Simulation summary

At the HSE06 level, the O-O pair (O_i–O_i) in ferroelectric orthorhombic hafnia (lowest-energy configuration for each charge state) (remark: not checked against measurements) shows a relaxation volume of the defect with charge +2, electron chemical potential at the VBM of 17.8 Å3, a charge-state +2 relaxation volume, Fermi level pinned to the conduction band edge of 20.6 Å3, a formation energy shift per percent of tensile biaxial (001) strain, q = +2, at EF = EV of -279 meV/% and a dE_f/dε (uniaxial stress ∥ [100], tensile ε > 0, q = +2, EF = E_VBM) of -129 meV/%.
According to DD-r2SCAN, a substitutional Cd impurity at the Si site in zinc-blende SiGe (F-43m, no. 216) (chemically ordered alloy, most stable configuration at every charge state) (remark: the spin is unsure; not checked against measurements) has a relaxation volume in charge state 0 of 11.5 Å3, a rate of change of formation energy with (001) in-plane biaxial tensile strain at charge 0 of -80 meV/%, a minimum ∂E_form/∂ε over orientations, uniaxial tension along [110] with lateral relaxation, charge state 0 of -66 meV/% and a strain derivative of the defect formation energy for uniaxial stress along [110] (tensile strain positive), charge state 0, maximum over defect orientations of -12 meV/%.
According to DD-r2SCAN, the B-Zn pair (B_Si–Zn_Si) in diamond cubic silicon (lowest-energy configuration for each charge state) has a relaxation volume of the defect with charge -1, electron chemical potential at the VBM of -8.3 Å3, a charge-state -1 relaxation volume, Fermi level pinned to the conduction band edge of -5.5 Å3, a formation energy shift per percent of tensile biaxial (001) strain, q = -1, at EF = EV of 65 meV/%, a strain derivative of the defect formation energy for uniaxial stress along [110] (tensile strain positive), charge state -1, EF at the VBM, minimum over defect orientations of 12 meV/% and a strain coefficient of the formation energy (tension positive) for uniaxial loading along [110] with free lateral relaxation, most positive over orientations, charge -1, Fermi level at EV of 49 meV/%.
According to r²SCAN, the F-H pair (F_O–H_i) in alpha-aluminum oxide (R-3c, no. 167) (lowest-energy configuration for each charge state) (remark: not checked against measurements) has a relaxation volume in charge state 0 of 5.5 Å3, a rate of change of formation energy with (001) in-plane biaxial tensile strain at charge 0 of -176 meV/%, a minimum ∂E_form/∂ε over orientations, uniaxial tension along [100] with lateral relaxation, charge state 0 of -106 meV/% and a strain derivative of the defect formation energy for uniaxial stress along [100] (tensile strain positive), charge state 0, maximum over defect orientations of -22 meV/%.
At the HSE06 level, interstitial Cl in bixbyite indium(III) oxide (in the most stable geometry along its diffusion pathway) (remark: not checked against measurements) shows a relaxation volume of the defect with charge -1, electron chemical potential at the VBM of 23.0 Å3 and a charge-state -1 relaxation volume, Fermi level pinned to the conduction band edge of 17.1 Å3.
At the r²SCAN level, a substitutional Mg dopant in silver (Ag) (Fm-3m, no. 225) shows a point-defect relaxation volume from a 216-site supercell calculation of 0.6 Å3, a nearest defect atom–Ag distance of 2.90 Å and a Bader net charge of the magnesium atom forming the defect of 1.57 e.
According to DD-r2SCAN, a substitutional Si impurity at the Ge site in rutile germania (lowest-energy configuration for each charge state) (remark: not checked against measurements) has a relaxation volume in charge state 0 of -4.4 Å3, a rate of change of formation energy with (001) in-plane biaxial tensile strain at charge 0 of 73 meV/% and a formation energy change per unit tensile strain under [100] uniaxial stress, defect charge 0 of 19 meV/%.
According to r²SCAN, C trapped at a vacancy of Ni in NiAl (Pm-3m) (C next to 1 Ni and 4 Al) (remark: rough, from a coarse k-mesh) has a defect relaxation volume of 2.3 Å3.
According to HSE06, the Al-H pair (Al_Si–H_i) in beta-silicon nitride (lowest-energy configuration for each charge state) (remark: the pair may not be bound; not checked against measurements) has a relaxation volume of the defect with charge -2, electron chemical potential at the VBM of 9.0 Å3, a charge-state -2 relaxation volume, Fermi level pinned to the conduction band edge of 4.6 Å3, a formation energy shift per percent of tensile biaxial (001) strain, q = -2, at EF = EV of -254 meV/%, a strain derivative of the defect formation energy for uniaxial stress along [100] (tensile strain positive), charge state -2, EF at the VBM, minimum over defect orientations of -127 meV/% and a strain coefficient of the formation energy (tension positive) for uniaxial loading along [100] with free lateral relaxation, most positive over orientations, charge -2, Fermi level at EV of -31 meV/%.
According to DD-r2SCAN, the Al-N pair (Al_Zn–N_O) in IGZO (InGaZnO4) (P2/m, no. 10) (ordered cations, ground-state configuration in each charge state) (remark: not checked against measurements) has a relaxation volume in charge state 0 of -3.9 Å3, a rate of change of formation energy with (001) in-plane biaxial tensile strain at charge 0 of 78 meV/% and a formation energy change per unit tensile strain under [100] uniaxial stress, defect charge 0 of 28 meV/%.
According to HSE06, interstitial H in zinc-blende indium phosphide (in the most stable geometry along its diffusion pathway) (remark: the same calculation in r2SCAN missed its lab check) has a relaxation volume of the defect with charge +1, electron chemical potential at the VBM of 14.3 Å3 and a charge-state +1 relaxation volume, Fermi level pinned to the conduction band edge of 28.5 Å3.
At the r²SCAN level, a substitutional Ge dopant in tantalum (Ta) (Im-3m, no. 229) shows a point-defect relaxation volume from a 216-site supercell calculation of -3.1 Å3, a nearest defect atom–Ta distance of 2.87 Å and a Bader net charge of the germanium atom forming the defect of -1.07 e.
According to HSE06, the O self-interstitial in C-type yttria (lowest-energy configuration for each charge state) (remark: not checked against measurements) has a relaxation volume of the defect with charge +1, electron chemical potential at the VBM of 9.1 Å3 and a charge-state +1 relaxation volume, Fermi level pinned to the conduction band edge of 13.7 Å3.
According to r²SCAN, interstitial Ta in cobalt disilicide (CoSi2) (Fm-3m, no. 225) has a point-defect relaxation volume from a 192-site supercell calculation of 17.8 Å3, a nearest defect atom–Si distance of 2.52 Å and a Bader net charge of the tantalum atom forming the defect of 1.09 e.
At the HSEsol level, a substitutional Zn impurity at the Si site in sinoite (disilicon dinitride oxide) (lowest-energy configuration for each charge state) (remark: not checked against measurements) shows a relaxation volume in charge state 0 of 8.2 Å3.
According to PBEsol, the N-vacancy pair (N_O–V_O) in rutile tin dioxide (P4_2/mnm, no. 136) (in the most stable geometry along its diffusion pathway) (remark: a rival form or path lies close; not checked against measurements) has a relaxation volume of the defect with charge +1, electron chemical potential at the VBM of 2.8 Å3 and a charge-state +1 relaxation volume, Fermi level pinned to the conduction band edge of 11.4 Å3.
According to r²SCAN, a substitutional Se impurity at the C site in 4H-silicon carbide (lowest-energy configuration for each charge state) (remark: not checked against measurements) has a relaxation volume in charge state 0 of 14.9 Å3, a rate of change of formation energy with (001) in-plane biaxial tensile strain at charge 0 of -410 meV/%, a minimum ∂E_form/∂ε over orientations, uniaxial tension along [100] with lateral relaxation, charge state 0 of -177 meV/% and a strain derivative of the defect formation energy for uniaxial stress along [100] (tensile strain positive), charge state 0, maximum over defect orientations of -138 meV/%.
According to r2SCAN (VASP), Si_Al at the (111) CTB in scandium trialuminide (Al3Sc) (Pm-3m, no. 221) (reflection twin) has a V_rel (far from the fault) of -3.0 Å3.
At the HSE06 level, interstitial W in zinc-blende gallium arsenide (F-43m, no. 216) (lowest-energy configuration for each charge state) shows a relaxation volume of the defect with charge +2, electron chemical potential at the VBM of 12.2 Å3, a charge-state +2 relaxation volume, Fermi level pinned to the conduction band edge of 49.7 Å3, a formation energy shift per percent of tensile biaxial (001) strain, q = +2, at EF = EV of -63 meV/%, a strain derivative of the defect formation energy for uniaxial stress along [110] (tensile strain positive), charge state +2, EF at the VBM, minimum over defect orientations of -36 meV/% and a strain coefficient of the formation energy (tension positive) for uniaxial loading along [110] with free lateral relaxation, most positive over orientations, charge +2, Fermi level at EV of -25 meV/%.
At the DD-r2SCAN level, the H-H pair (H_i–H_i) in bromellite (beryllium oxide) (lowest-energy configuration for each charge state) (remark: not checked against measurements) shows a relaxation volume in charge state 0 of 6.6 Å3, a rate of change of formation energy with (001) in-plane biaxial tensile strain at charge 0 of -159 meV/% and a formation energy change per unit tensile strain under [100] uniaxial stress, defect charge 0 of -60 meV/%.
According to DD-r2SCAN, a substitutional vanadium impurity at the B site in boron nitride (BN) (F-43m, no. 216) (lowest-energy configuration for each charge state) (remark: not checked against measurements) has a relaxation volume of the defect with charge -1, electron chemical potential at the VBM of 12.4 Å3, a charge-state -1 relaxation volume, Fermi level pinned to the conduction band edge of 11.8 Å3, a formation energy shift per percent of tensile biaxial (001) strain, q = -1, at EF = EV of -499 meV/%, a strain derivative of the defect formation energy for uniaxial stress along [110] (tensile strain positive), charge state -1, EF at the VBM, minimum over defect orientations of -275 meV/% and a strain coefficient of the formation energy (tension positive) for uniaxial loading along [110] with free lateral relaxation, most positive over orientations, charge -1, Fermi level at EV of -229 meV/%.
According to r²SCAN, a vacancy of Si next to interstitial H in HfSiO4 (I41/amd) (in its lowest form at each charge) (remark: not checked against measurements) has a relaxation volume of the defect with charge -3, electron chemical potential at the VBM of 9.1 Å3, a charge-state -3 relaxation volume, Fermi level pinned to the conduction band edge of -2.9 Å3, a formation energy shift per percent of tensile biaxial (001) strain, q = -3, at EF = EV of -116 meV/%, a strain derivative of the defect formation energy for uniaxial stress along [100] (tensile strain positive), charge state -3, EF at the VBM, minimum over defect orientations of -66 meV/% and a strain coefficient of the formation energy (tension positive) for uniaxial loading along [100] with free lateral relaxation, most positive over orientations, charge -3, Fermi level at EV of -45 meV/%.
According to r²SCAN, off-center O on the Si site in nickel disilicide (NiSi2) (Fm-3m, no. 225) (remark: the real crystal may never be dilute in its defects) has a point-defect relaxation volume from a 192-site supercell calculation of -1.4 Å3, a nearest defect atom–Si distance of 1.63 Å, an O defect-atom offset from the site center, Δr of 1.17 Å and a Bader net charge of the oxygen atom forming the defect of -1.44 e.
According to r²SCAN, H_i migration in diniobium nitride (Nb2N) (P-31m, no. 162) ((001) in-plane diffusion, highest-lying saddle configuration, hydrogen neighboured by 3 Nb and 1 N) (remark: rough, from a coarse k-mesh) has a defect relaxation volume of 2.4 Å3.